Simulation summary

MACE-MPA-0 (machine-learned potential) predicts that As substituting for Hg in HgTe in P3221 (1 in 12) has a substitution energy of 0.57 eV.

r²SCAN gives Mg_Co in Co2AlSi2 in #164 (1 in every 12 substituted) a substitution energy of 2.77 eV.

GGA-PBEsol gives Lu_Hf (15-fold site) in Hf2TiPd4As4 in #1 (1 in every 6 substituted) a substitution energy of -0.41 eV.

r²SCAN+rVV10 gives Bi_Ti (6-fold site) in Ti3AlN2 in #194 (1 in every 24 substituted) a substitution energy of 10.41 eV.